Calculated properties

LAK on r2SCAN geometries predicts that an O atom (bonded to 1 Ga and 3 Zn; 2.49 Å from the defect) at an O vacancy holding two H (charge +2; as one H on metal and a hydroxyl; the missing O was bonded to 4 Zn; nearest metals Zn at 2.0 Å, Zn at 2.3 Å, Zn at 2.3 Å, Zn at 2.3 Å and Zn at 3.5 Å) in amorphous In-Ga-Zn-O (In:Ga:Zn = 1:1:4) (remark: such values missed their lab check; a learned potential made the glass) has a quadrupole coupling C_Q of ¹⁷O of 2.72 MHz.
LDA predicts that Al-substituted rutile TiO2 (8-f.u. supercell, 2 Al_Ti, 1 oxygen vacancy) (lowest-energy config. found, (001) film, -2% biaxial strain, SG Cm, ideal rutile axes a ≤ b, single-domain, 0 K, const. strain) (remark: the same calculation in r2SCAN+rVV10 missed its lab check; undoped rutile TiO2 comes out much too soft) has a lowest principal static permittivity of 28.1, a middle principal static permittivity of 40.7 and a highest principal static permittivity of 63.2.